DFT results

Ni3Al (Pm-3m), S trapped at a vacancy of Al, S next to 12 Ni
functional: r2SCAN meta-GGA
remark: run without spin, though r2SCAN would give the crystal moments
d_min(S-Ni): 2.24 Å
off-center displacement of S from the vacancy at the nearest ideal Al site: 0.42 Å